Within r2SCAN, Pt2HoSi2 [P4/nmm] is found to have an ε′(633 nm) of -2.3 and an imaginary relative permittivity (2nk) at 633 nm of 11.
AuNiSe2 [P63/mmc] was studied in r2SCAN, where its nickel electric field gradient (Vzz) equals 2.47 ×10²¹ V/m², its ηQ(Ni) equals 0.00, its magnitude of e²qQ/h at the Ni site equals 9.69 MHz, its highest zero-field quadrupole resonance frequency of the Ni nuclei equals 4.85 MHz, its selenium electric field gradient (Vzz) equals 3.04 ×10²¹ V/m² and its ηQ(Se) equals 0.00.
Within r2SCAN+U, Fe2Ca2O7 [Imma] is found to have an E_f of -1.89 eV/atom.
Cd3NaRbO4 [Cm] was studied in r2SCAN, where its occupation n_4p per Rb atom equals 6.0, its normalized first moment of the occupied Rb 4p projected density of states about the VBM equals -10.11 eV, its occupation n_4d per Cd atom equals 9.9, its normalized first moment of the occupied Cd 4d projected density of states about the VBM equals -6.76 eV, its occupation n_2p per O atom equals 5.3 and its normalized first moment of the occupied O 2p projected density of states about the VBM equals -1.56 eV.
Within r2SCAN, Co4TiGe6 [I-42m] is found to have a DOS(EF) of 0.49 per eV per atom.
Within r2SCAN, Na4P3 [Cmcm] is found to have a fraction of daylight transmitted by a 10-nm-thick film of 79 %, a hyperbolic bandwidth of 0.96 eV and a mean imaginary dielectric constant ε₂ due to interband transitions at wavelengths of 800 to 2500 nm of 1.1.
Within r2SCAN, GaZn4Sc5 [P4/mmm] is found to have an ε2 at 3 eV excluding the intraband (Drude) term of 13 and an ε2 at 5 eV excluding the intraband (Drude) term of 7.9.
Within r2SCAN, AlCo2Er2 [Immm] is found to have a ρλ along the worst axis of 25.3 ×10⁻¹⁶ Ω m².
Tl2GaBr3 [Immm] was studied in r2SCAN+rVV10, where its theoretical minimum vertical band gap in the presence of SOC equals 1.78 eV.
Within r2SCAN, Pt2NiY3 [P21/m] is found to have a DOS(EF) of 0.63 per eV per atom.
Within r2SCAN+rVV10, NaNpI6 [R-3] is found to have an electron effective mass m* of 3.60 m0.
Al8Hf [I4/mmm] was studied in r2SCAN, where its NN Al–Al separation equals 2.82 Å and its nearest-neighbour bond length d(Hf–Al) equals 2.87 Å.